At the DFT (PBE) level, AlSc₂N₃ (I4/mmm, tetragonal) (remark: doubtful: it includes the strain energy of another functional's geometry) shows an energy of formation of -1.6 eV per atom.